Crystal; Space group; Case; Functional; Remark; ΔHf [eV atom⁻¹]
Cd₂HgSeTe₂; Cmc2₁; -; DFT (r2SCAN); -; -0.48
BeHg₃S₄; Amm2; -; mBEEF; -; -0.31
Sr2NbSbO7; Cm; -; SOGGA11; doubtful: it includes the strain energy of another functional's geometry; -2.13
BaAl₂S₂Se₂; Cccm; -; DFT (r2SCAN); -; -1.64
Mg₂HgZnSe₂S₂; C2; -; PET-OMat-S (machine-learned potential); -; -0.89
Ga₂Al₆P₆BiSb; Cm; -; DFT (LDA); doubtful: it includes the strain energy of another functional's geometry; -0.32
Cd₅ZnS₂Se₄; P31m; -; DFT (r2SCAN); -; -0.78
Rb2In2As2O; C2/m; -; MACE-MPA-0 (machine-learned potential); -; -0.76
UPO₄Cl; Cmcm; -; hybrid DFT (HSE06); doubtful: it includes the strain energy of another functional's geometry; -2.84
HfTi₄C₅; C2/m; -; PET-OMat-S (machine-learned potential); -; -0.86
Zr₃VTe₈; R3̄m; 2D slab, 1 layer; DFT (LDA); doubtful: it includes the strain energy of another functional's geometry; -0.62
Nb₃Ru₄Cu; I4/mmm; -; PET-MAD-S 1.6 (machine-learned potential); -; -0.27
Ru5Pt3; C2/m; -; SOGGA11; doubtful: it includes the strain energy of another functional's geometry; 0.05
SrPdIn; P6̄2m; -; DFT (PBEsol); -; -0.63
Ba4Pt4In2SnPbGe8; I4mm; -; DFT (PBEsol); -; -0.64
ScBi₂InO₆; R3; -; MACE-MPA-0+D3(BJ) (machine-learned potential); -; -2.11
YScAu2Ge2; P3m1; -; PET-MAD-S 1.6 (machine-learned potential); -; -0.85
Hf₃Co₂Si₃; Cmcm; -; SevenNet-0 (machine-learned potential); -; -0.87
LaSc₂NO₂; P3̄m1; -; OFR2; doubtful: it includes the strain energy of another functional's geometry; -2.78
Zr8Zn2CdInC4; Imm2; -; N12; doubtful: it includes the strain energy of another functional's geometry; -0.58
Sc₈C₂O; C2/m; -; DFT (LDA); doubtful: it includes the strain energy of another functional's geometry; -0.84
Ti6Pt7Al16; Fm-3m; -; DFT (PBEsol); -; -0.81
FeAs4; C2/m; -; OFR2; doubtful: it includes the strain energy of another functional's geometry; -0.15
TiRhAs; P-62m; -; PET-OMAD-S (machine-learned potential); -; -0.88